{"compound": "non-crystalline In–Ga–Zn oxide with [In]:[Ga]:[Zn] = 2:1:1", "system": "O atom (bonded to 4 In; 4.00 Å from the defect) at an O vacancy holding one H (charge +1; as H on metal; the missing O was bonded to 1 In, 2 Ga and 1 Zn; nearest metals Ga at 1.8 Å, Zn at 1.8 Å, In at 2.2 Å, Ga at 2.9 Å and In at 3.7 Å)", "method": "LAK on r2SCAN geometries", "remark": "such values missed their lab check; a learned potential made the glass", "C_Q(¹⁷O) [MHz]": -1.97}
{"compound": "amorphous In-Zn oxide (In:Zn = 2:1)", "system": "O atom (bonded to 4 In; 3.70 Å from the defect) at an O vacancy holding one H (charge -1; as H on metal; the missing O was bonded to 3 In; nearest metals In at 1.9 Å, In at 2.0 Å, In at 2.7 Å, Zn at 3.0 Å and Zn at 3.1 Å)", "method": "HSE06 on r2SCAN geometries", "remark": "such values missed their lab check; a learned potential made the glass; it may ionize in a larger cell; metals trap two of the electrons, and in HSE06 such forms are almost never as stable as charge +1", "C_Q(¹⁷O) [MHz]": 2.64}
{"compound": "reaction MoCp(CO)2(NO)(g) + 4 O2(g) → Mo(s) + 4 CO2(g) + 3 CO(g) + 5/2 H2(g) + 1/2 N2(g)", "method": "CCSD(T) with measured sublimation enthalpies", "ΔH_rxn(298 K) [eV]": -17.46}
{"compound": "an O vacancy near the interface of HfO2/SiO2 on Si0.5Ge0.5(001) strained to Si", "system": "0.3 Å into the Si0.5Ge0.5 from interface 1, the upper (001) face of Si0.5Ge0.5 against SiO2, total charge 0, reaction: Si-Si + HF → Si-F + H-Si", "method": "DFT (r2SCAN)", "remark": "one path at one site in one model; an end point may not be fully relaxed; the path dips below its start; not checked against measurements", "energy of the reaction-path starting point relative to the neutral site and HF at infinite separation [eV]": 0.32}
{"compound": "a-InZnO (In:Zn = 1:3)", "system": "In atom (bonded to 6 O; 4.00 Å from the defect) at an O vacancy with one H 3.2 Å away (charge -1; as H on metal; the missing O was bonded to 4 Zn; the metals nearest to the vacant site are Zn at 1.5 Å, Zn at 1.6 Å, Zn at 2.0 Å, Zn at 2.7 Å and Zn at 3.2 Å)", "method": "LAK on r2SCAN geometries", "remark": "such values missed their lab check, which had only other elements; a learned potential made the glass; it may ionize in a larger cell; metals trap two of the electrons, and in HSE06 such forms are almost never as stable as charge +1", "¹¹⁵In NMR quadrupolar coupling parameter C_Q [MHz]": -153}
{"compound": "(1̄11) facet of monoclinic HfO₂ hydroxylated to 2.3 terminal and 2.3 bridging OH sites per nm²", "system": "band of the bend of OH bonded to two Hf (mixed with the bend of CH bonded to two C and Ru; the 2nd highest in wavenumber of 4 such; one mode per cell) at the reacting site after the step O-H* + RuCp2 → O-Ru(C5H5)* + CpH, A_cell = 1.3 nm²", "method": "DFT (PBEsol)", "remark": "such values missed their lab check in r2SCAN+rVV10; the product may have lower forms", "harmonic wavenumber [cm^-1]": 995}
{"compound": "Mo(OH)Cl₄(ads) → MoCl₄(ads) + OH(ads) on Mo₅Si₃(110) with Si termination", "method": "harmonic transition-state theory on rev-vdW-DF2", "remark": "this method missed its lab check on barriers", "decadic logarithm of the forward rate coefficient in s⁻¹ at 200 °C": 10.6, "decadic logarithm of the forward rate coefficient in s⁻¹ at 300 °C": 11.1, "decadic logarithm of the forward rate coefficient in s⁻¹ at 400 °C": 11.5}
{"compound": "substitutional N at the O site with added H near the interface between amorphous Al₂O₃ and bixbyite In₂O₃(001)", "system": "at a depth of 7.2 Å from interface 1 in bixbyite In₂O₃", "method": "DFT (r2SCAN)", "remark": "one site in one model; a lower electronic state wasn't relaxed; the defect moves or rebonds away from this site; an unsure charge correction; the passivant doesn't stay bonded at the defect; includes a wider rearrangement of the stack; its depth differs with its charge; not checked against measurements", "hydrogen binding energy (positive when bound, relative to the free atom) for a charge-conserving reaction at q = +5 [eV]": 4.05, "binding energy E_B of H (free-atom reference, ε_F = E_VBM of cubic bixbyite In₂O₃, positive for exothermic binding) [eV]": 4.05}
{"compound": "rutile germanium dioxide", "system": "Pd substitutional on Ge, charge -1, spin 1/2, about C2h symmetry, nucleus: O with 3 Ge at 1.84 to 1.90 Å, 4.4 Å from the atom with the most spin, mean of 2 alike", "method": "DD-PBE0 on HSE06 geometries", "¹⁷O Fermi contact term [MHz]": -19.1, "electron–nuclear dipolar coupling constant T for ¹⁷O (A∥ = A_iso + 2T) [MHz]": -1.88, "¹⁷O C_Q [MHz]": 7.56, "local spin population from Voronoi analysis [electrons]": 0.011}
{"compound": "reaction W(Cp)* → W(cyclo[CCHCHCHCH])* + H* on W(110)", "method": "harmonic transition-state theory on RPBE//rev-vdW-DF2", "remark": "an adsorbate's ring lies on the surface, and has nearly left its metal", "log10 of the reverse reaction rate per site in s⁻¹ at unit coverages and 300 °C": 7.5}
{"compound": "hydroxylated anatase TiO2(001), with 4.7 terminal OH per nm²", "system": "reaction OH* + N2H4 → NHNH2* + H2O (surface group's replacement), 1.28 nm² cell", "method": "ωB97M-V//r2SCAN+rVV10", "remark": "not checked against measurements; a barrierless path may exist", "activation barrier relative to the adsorbed state [eV]": 0.84, "apparent barrier referenced to separated reactants [eV]": -0.18, "backward barrier from the adsorbed products [eV]": 0.16, "overall energy barrier including desorption (largest rise from any state to a later one) [eV]": 1.35}
{"compound": "hydrolysis of the Ta–O bond in the Ta₂O₅ cluster model TaO(OH)₂-OTaO(OH)₂ by H2O in aqueous solution", "system": "+3 explicit H2O, pure H2O, hydrolysis", "method": "PBE0-D3(BJ)/SMD//B3LYP-D4", "remark": "this method missed its lab check; the metal has fewer neighbors than in many solids, so may react far more easily than its film; the metal may hold too few waters; ωB97M-V's barriers on metals are below measured ones; forms with a further bridge, which can be much lower, were left out", "Gibbs free energy of activation ΔG‡ at 25 °C for the greatest climb from the reactants or any previously reached minimum [kJ mol⁻¹]": 52.1, "common logarithm of the transition-state theory (TST) rate per bond per second in pure water at 25 °C": 3.7}
{"compound": "rs-Zn₀.₆₇Mg₀.₃₃O with 4.17% Hf and 4.17% charge-compensating vacancies on the cation sites", "system": "cell and ions relaxed to zero stress, single Zn₂₈Mg₁₆Hf₂O₄₈ SQS cell", "method": "r2SCAN+rVV10", "average QTAIM atomic charge of Zn [e]": 1.32, "average QTAIM atomic charge of Mg [e]": 1.75, "average QTAIM atomic charge of Hf [e]": 2.65, "average QTAIM atomic charge of O [e]": -1.46}
{"compound": "amorphous In-Ga oxide (In:Ga = 1:2)", "system": "O atom (bonded to 1 In and 2 Ga at 1.90 to 2.09 Å), defect-free, quenched sample 4", "method": "HSE06 on r2SCAN geometries", "remark": "such values missed their lab check; a learned potential made the glass", "C_Q(¹⁷O) [MHz]": 5.43}
{"compound": "Ge(100)-(2×1), with one H on each dimer atom, after replacing 4.7 H per nm² by F", "system": "1.28 nm² cell", "method": "r2SCAN+rVV10", "remark": "this method missed its lab check on level shifts", "vacuum level offset between the modified and unmodified surfaces (modified minus unmodified), referenced to the bulk-like region of the slab [eV]": 1.80}
{"compound": "hydroxylated rutile SnO₂(110) with 4.7 terminal OH and 4.7 μ-OH per nm²", "system": "reaction OH* + NH3 → NH2* + H2O (surface group's replacement), lateral cell area of 1.29 nm²", "method": "transition-state theory on HSE06-D3(BJ)//r2SCAN+rVV10", "remark": "not checked against measurements; sensitive to the slab's thickness", "log k (base 10, s⁻¹) referenced to the adsorbed state, T = 300 °C": -7.8, "log k (base 10, s⁻¹) referenced to the adsorbed state, T = 400 °C": -4.8}